Computed values

Crystal; Theory; Remark; Result
I41md NbAs(001) on I222 Ag2BaSnSe4(001); r²SCAN+rVV10; this method failed a lab check: work of separation; interfacial work of separation 0.48 J/m^2
rhombohedral Y₂C(0001)/cubic SrMg(100) interface; r²SCAN+rVV10; -; "interfacial work of separation 1.54 J/m^2; minimum atom–atom distance between film and substrate 3.18 Å"
tetragonal BaSrTi₂O₆(110) [perovskite (100)]/tetragonal CaHCl(001) interface; r²SCAN+rVV10; -; "interfacial work of separation 0.60 J/m^2; interface dipole 0.90 eV"
cubic TiW(111) [bcc (111)]/hexagonal C(0001) interface; r²SCAN+rVV10; the work of separation and contact potential missed their lab checks; "interfacial work of separation 1.57 J/m^2; work function difference (TiW minus C) -0.83 eV"
BL Al₂Si₂O₅(OH)₄ (SG #1); r²SCAN+rVV10; -; "work of adhesion 0.332 J/m^2; shear-mode force constant per unit area 33.9 GPa/nm"
tetragonal NbP(001)/hexagonal PtSn(10-10) interface; r²SCAN+rVV10; the work of separation and contact potential missed their lab checks; "interfacial work of separation 1.45 J/m^2; work function difference (NbP minus PtSn) 0.09 eV"
tetragonal BaSrTi₂O₆(110) [perovskite (100)]/tetragonal AlGaAs₂(001) [zincblende (100)] interface; r²SCAN+rVV10; -; "interfacial work of separation 1.78 J/m^2; interface dipole -0.52 eV"
tetragonal TaP(001)/rhombohedral MgPdF₆(11-20) interface; r²SCAN+rVV10; this method failed a lab check: work of separation; interfacial work of separation 4.46 J/m^2